{"compound": "gas-phase reaction between MoOF4 and BCl3 yielding the addition product Mo(BCl2O)ClF4", "method": "r²SCAN-D4//ωB97X-D3(BJ)", "remark": "not checked against measurements", "relative enthalpy ΔH of the singlet TS in step 1 of 2 at 298 K (separated reactants as zero) [kJ/mol]": 55.1}
{"compound": "non-crystalline Si2N2O", "system": "reaction Si-O + H2O → Si-OH + H-O of one molecule with one Si-O bond, at one 1.63 Å bond picked for a low transition state, with the attacked Si bonded to 3 O and 1 N, and the leaving O to 2 Si at an angle of 122° to the bond, with the molecule beside it, before it reacts", "method": "r²SCAN+rVV10", "remark": "a learned potential made the glass", "d(Si–O) between the attacked and leaving atoms [angstrom]": 1.68, "Si–O distance (attacked atom to the molecule's O) [angstrom]": 1.91, "distance d(O–H) between the molecule's O and the H being transferred [angstrom]": 0.98, "distance d(O–H) between the leaving and transferred atoms [angstrom]": 2.28}
{"compound": "amorphous In-Ga-Zn oxide (In:Ga:Zn = 1:3:6)", "system": "Ga atom (neighbours O at 1.80, 1.85, 1.85 and 1.88 Å; nearest metal Zn at 2.94 Å; 2.54 Å from the defect) at interstitial H (charge 0; as H on metal; nearest metals Zn at 1.7 Å, Zn at 1.7 Å, Ga at 2.5 Å, Zn at 2.9 Å and In at 3.4 Å)", "method": "HSE06 on r²SCAN geometries", "remark": "a learned potential made the glass; the structure isn't a minimum in HSE06; this form is never the stable one in HSE06", "s-projected atomic spin population (PAW sphere) [electrons]": -0.002, "p-electron spin moment of the atom within its PAW sphere [electrons]": -0.003, "d-orbital spin population in the atom's PAW sphere [electrons]": -0.001}
{"compound": "amorphous InGaZnO4 with 6.9 OH per nm²", "system": "Br atom (bonded to Ga of the surface; accepting an H bond from O) of reacted HBr (split into Br (on Ga) and H (on O)), coverage 0.86 per nm²", "method": "r²SCAN ΔSCF on r²SCAN+rVV10 geometries", "remark": "its lab check passed, but had no case like this; one small patch, and a learned potential made the glass; the surface is metastable, as it has a lower form; other products may be lower", "E_B(Br 3d5/2) (adsorbate-free surface E_vac = 0, calibrated to one experimental line) [eV]": 74.08}
{"compound": "gas-phase dissociation WCl5(SMe2) → WCl4(SMe2) + Cl", "method": "B2GP-PLYP-D3(BJ)//ωB97X-D3(BJ)", "remark": "not checked against measurements", "BDE(0 K) [eV]": 2.75}
{"compound": "wurtzite ZnO with Mg on 33.3% of the cation sites", "system": "(0001) film at -3% biaxial strain, one quasi-random Zn32Mg16O48 cell", "method": "LDA", "remark": "not checked against measurements", "c-axis longitudinal acoustic velocity with piezoelectric stiffening [km/s]": 7.59}
{"compound": "bare α-Al2O3 (0001) substrate", "system": "Cl atom (bonded to Ta; Cl-Ta 2.36 Å) of intact adsorbed TaCl5, coverage 0.73 per nm²", "method": "HSE06 ΔSCF on r²SCAN+rVV10 geometries", "remark": "not checked against measurements", "Cl 2p3/2 core-level shift relative to Cl bonded to Ta in gas-phase TaCl5 (heavy-atom neighbor at 2.32 Å) [eV]": -2.14}
{"compound": "aqueous-phase attack of the HF2⁻ ion that cleaves the Si–N bond of Si(NHSiH3)2(OH)-NHSiH3 (a cluster representing silicon nitride)", "system": "3 further explicit waters, etchant at 1 mol/L, associative path", "method": "ωB97M-V/C-PCM//B3LYP-D4", "remark": "this method missed its lab check; ωB97M-V's Si-N barriers are far below those from measured etch rates", "Gibbs free energy barrier at 25 °C (largest rise from the reactants or any preceding minimum) [kJ/mol]": 60.6, "lg(k/s⁻¹) per bond from Eyring theory at 25 °C and c(etchant) = 1 mol/L": 2.2}
{"compound": "acetic acid-assisted cleavage of the Si-Si bond in the Si model cluster Si(SiH3)(OH)2-SiH3 by HF in water", "system": "3 further explicit waters, etchant at 1 mol/L, its parts already together, associative path", "method": "PBE0-D3(BJ)/SMD//B3LYP-D4", "remark": "this method missed its lab check; the change with temperature is unreliable", "log10 of the reaction rate per bond in 1/s from the Eyring equation at 80 °C with the preassociated etchant complex at 1 M": 1.2}
{"compound": "gaseous Ir(CO)(NO)", "system": "name: carbonyl(nitrosyl)iridium", "method": "ωB97M-V without VV10//ωB97X-D3(BJ)", "dipole moment [D]": 1.96}
{"compound": "O_i in a-In-Ga-Zn-O (In:Ga:Zn = 2:3:1)", "system": "at a site where it rests at charge 0 as a peroxide ion, with O bonded to Ga at 1.89 Å, In at 2.37 Å, and O bonded to Ga at 1.94 Å, In at 2.20 Å", "method": "HSE06", "remark": "a learned potential made the glass; not checked against measurements, and a related check on crystals missed; the RPA puts such levels lower in energy; one site in one model", "transition level ε(0/2-) measured down from the CBM [eV]": 0.86}
{"compound": "CaI + I channel of gas-phase CaI2 dissociation", "method": "r²SCAN-D4//ωB97X-D3(BJ)", "remark": "not checked against measurements", "BDE(0 K) [eV]": 3.72}
{"compound": "a-SiO2 terminated by OH at an areal density of 4.1 nm⁻²", "system": "cell's unreacted O-H bonds (2, held in place) around the step O-H* + O-SiMe2(NMe2)* → (O)2SiMe2* + HNMe2 (earlier: SiMe2(NMe2)2 binds at O-H and loses NMe2 as HNMe2), 1.5 nm² cell", "method": "PBEsol Born charges", "remark": "not checked against measurements; one small patch, and a learned potential made the glass; rough, from few k-points", "summed IR stretch intensity (before the step, E ⊥ surface) [km/mol]": 14}
{"compound": "gas-phase reaction Zn(iBu)Cl → ZnCl + iBu", "method": "CCSD(T)//PBE0-D3(BJ)", "remark": "the same calculation in ωB97M-V missed its lab check", "DH_298 (bond dissociation enthalpy) [kJ/mol]": 320.3}
{"compound": "splitting of surface-bound MoO(NH2)Cl4 into surface-bound MoO(NH)Cl4 and one hydrogen adatom on the (001) face of beta-Mo2N terminated by molybdenum and nitrogen", "method": "harmonic transition-state theory on r²SCAN+rVV10//rev-vdW-DF2", "remark": "the same calculation in rev-vdW-DF2 missed its lab check on barriers", "log10 of the reverse rate constant in s⁻¹ at 300 °C, per site at unit coverages": 3.4}
{"compound": "F-adsorbed Al(100) (θ = 25.1 F/nm², initially adsorbate-free surface)", "system": "1.27 nm² cell", "method": "r²SCAN+rVV10", "remark": "a rebuilt layer, which a real surface needn't reach", "mean Bader charge of added F bonded to 2 Al [e]": -0.90, "mean F-Al bond length for added F bonded to 2 Al [angstrom]": 1.850}
{"compound": "noncentrosymmetric orthorhombic Pca2₁ polymorph of HfO2", "system": "(001) film at -3% biaxial strain", "method": "HSE06 on r²SCAN+rVV10 geometries", "remark": "not checked against measurements", "calculated band-gap energy [eV]": 6.06}
{"compound": "Zn/Si co-substituted wurtzite AlN with cation-site fractions of 12.5% Zn and 12.5% Si", "system": "stress-free, one quasi-random Al36Zn6Si6N48 cell, lowest unconstrained path found for polarization reversal in 48 formula units", "method": "LDA", "remark": "not checked against measurements", "polarization switching barrier [meV per formula unit]": 85.1}
{"compound": "β-Si3N4(0001) bearing 6.0 NH2 groups and 6.0 NH groups per nm²", "system": "reaction N-MoCl4* + NH3 + NH3 → N-MoCl3(NH2)* + NH3·HCl (co-reactant's ligand exchange; following N-H* + MoCl5 → N-MoCl4* + HCl; the grafted Mo is bonded to one N of the surface; one surface proton has also moved), 1.50 nm² cell", "method": "HSE06-D3(BJ)//r²SCAN+rVV10", "remark": "r2SCAN+rVV10 missed its lab check on barriers; the saddle may be that of another motion", "transition-state energy relative to the adsorbed state [eV]": 0.94, "apparent activation energy (TS relative to the separated reactants) [eV]": -0.32, "activation energy of the reverse reaction starting from an intermediate [eV]": 0.52}
{"compound": "cubic Rh", "space_group": "Fm-3m", "system": "in shear on (111) along [-1-12], other stresses relaxed", "method": "r²SCAN", "E_strain at shear strain γ = 21% [meV/atom]": 238.3, "E_strain at shear strain γ = 24.5% [meV/atom]": 299.7}
{"compound": "clean NiSi(010) (Pnma setting, b the shortest axis)", "system": "O atom (bonded to H and C, and to Si of the surface; donating an H bond to O) of intact adsorbed hexafluoroacetylacetone (enol), coverage 0.89 per nm²", "method": "r²SCAN on r²SCAN+rVV10 geometries", "remark": "the thin slab distorts; the surface is metastable, as it has a lower form", "net Bader charge of the oxygen atom in the ground state [e]": -1.33, "final-state Bader charge of O, including the core-hole charge [e]": -0.84, "Bader electrons gained by the adsorbate upon core-hole creation (overestimates the charge transfer)": 0.51}
{"compound": "a-In–Ga–Zn–O with cation ratio In:Ga:Zn = 2:1:1", "system": "In atom (bonded to 5 O and 1 H; to 6 O without the defect; 2.36 Å from the defect) at an O vacancy holding two H (charge +2; as one H on metal and a hydroxyl; the missing O was bonded to 3 In and 1 Zn; nearest metals Zn at 1.8 Å, In at 2.1 Å, In at 2.4 Å, In at 2.4 Å and Ga at 3.8 Å)", "method": "HSE06 on r²SCAN geometries", "remark": "such values missed their lab check, which had only other elements; a learned potential made the glass", "¹¹⁵In quadrupole coupling C_Q (eQV_zz/h) [MHz]": 323}
{"compound": "Be-doped rutile TiO2 with 1 Be replacing Ti and 1 O vacancy per 8 formula units", "system": "lowest arrangement found, stress-free, space group P1, the ideal rutile cell's axes a ≤ b, single domain at 0 K and fixed strain", "method": "r²SCAN+rVV10 with PBEsol's Born charges and ε∞", "remark": "this method missed its lab check; the cell is polar, so this may be a frozen ferroelectric's response; undoped rutile TiO2 comes out much too soft", "dielectric constant along c between fields of ±1 MV/cm": 52.7, "electric polarisation induced by a 1 MV/cm field in the less polarisable sense of the c axis [μC cm⁻²]": 4.53, "energy storage density at 1 MV/cm in the stiffer direction along the c axis [J/cm³]": 2.24, "field-induced polarization at 1 MV/cm along c (softer field polarity) [μC cm⁻²]": 4.62, "energy stored per unit volume at 1 MV/cm with the field along c in the more easily polarised sense [J/cm³]": 2.29}
{"compound": "non-bridging O bonded to one Si near the a-SiO2/1L MoS2 interface", "system": "1.5 Å into the amorphous SiO2 from interface 1", "method": "r²SCAN+rVV10", "remark": "one site in one model; shallow levels aren't counted; a metastable neutral radical may be missing", "thermodynamically stable charge state over the entire 1L-MoS2 band gap [e]": -1}
{"compound": "gaseous Ru(CO)(N2)", "system": "name: carbonyl(dinitrogen)ruthenium", "method": "B2GP-PLYP-D3(BJ)//ωB97X-D3(BJ)", "remark": "the singlet is spin-contaminated, so the true gap is probably about twice this", "E_el(S = 0) − E_el(S = 1) [eV]": 0.33}
{"compound": "bare W(110) surface", "system": "reaction Mo(NMe2)4 → C8H23MoN4* + H* (by C-H scission; Mo(NMe2)4 = tetrakis(dimethylamido)molybdenum), 1.13 nm² cell", "method": "rev-vdW-DF2//r²SCAN+rVV10", "remark": "r2SCAN+rVV10 missed its lab check on barriers; a lower, reacted state exists; other bonds change too; the adsorbed molecule has a nearly broken bond", "ΔE‡ (from the adsorbed state) [eV]": 0.47}
{"compound": "amorphous In-Ga mixed oxide with a molar In-to-Ga ratio of 1:1", "system": "In atom (bonded to 5 O; to 6 O without the defect; 2.55 Å from the defect) at an O vacancy (charge 0; the missing O was bonded to 4 In; nearest metals In at 1.7 Å, In at 2.1 Å, In at 2.5 Å, In at 2.6 Å and Ga at 3.8 Å)", "method": "r²SCAN", "remark": "not checked against measurements; a learned potential made the glass; includes a lasting rearrangement of the glass; with the core hole its sign may differ", "initial-state In 1s core-level binding energy shift relative to the In average in the defect-free film [eV]": -0.29, "initial-state In 1s core-level binding energy shift relative to the same atom in the defect-free structure [eV]": 0.03}
{"compound": "Hf–O bond cleavage by F⁻ in the hafnium silicate cluster model Hf(OH)3-OSi(OH)3 in aqueous solution", "system": "3 further explicit waters, etchant at 1 mol/L, a path on which the metal first binds the new group", "method": "ωB97M-V/SMD//B3LYP-D4", "remark": "this method missed its lab check; the metal has fewer neighbors than in many solids, so may react far more easily than its film; the metal may hold too few waters; ωB97M-V's barriers on metals are below measured ones; forms with a further bridge, which can be much lower, were left out", "gas-phase electronic contribution to the activation free energy at 25 °C [kJ/mol]": 39.2, "continuum solvation term of the activation Gibbs energy ΔG‡ at 25 °C [kJ/mol]": 19.1, "contribution of the zero-point energy change to the free energy of activation at 25 °C [kJ/mol]": -5.0, "thermal enthalpy term in the activation free energy at 25 °C [kJ/mol]": -1.7, "entropy term (-TΔS) of the free energy barrier at 25 °C [kJ/mol]": 2.4}
{"compound": "wurtzite GaN with Zn on 16.7% of the cation sites and Ta on 8.33% of the cation sites", "system": "stress-free, one quasi-random Ga36Zn8Ta4N48 cell, single domain", "method": "r²SCAN+rVV10", "clamped-ion piezoelectric coefficient e33 [C/m2]": -0.93, "ion-relaxation contribution to e33 [C/m2]": 1.84, "clamped-ion elastic constant C33 [GPa]": 440}
{"compound": "clean Si(001)-2×1 with rebonded SB steps", "system": "reaction SiHCl3(g) → SiCl3* + H* (dissociative adsorption) at two neighbouring rebonded atoms at a step's foot (bare Si and bare Si), 4.73 nm² cell", "method": "RPBE//r²SCAN+rVV10", "remark": "not checked against measurements; the steps were kept buckled, though a level form with spins is lower in some methods", "pre-reaction adsorption energy, negative when bound [eV]": 0.22}
{"compound": "layer of atomic O on the Ir(111) surface", "system": "5.2 O atoms/nm²", "method": "rev-vdW-DF2", "remark": "this method missed its lab check on pure metals", "mean adsorption energy per O atom (O taken from gaseous H2O minus H2, negative if exothermic) [eV]": 0.55}
{"compound": "aqueous [NbF7]²⁻", "system": "capped trigonal prismatic, singlet", "method": "ωB97M-V/SMD//B3LYP-D4 with 12 explicit outer waters", "net IAO charge on the outer-sphere waters [e]": -0.33}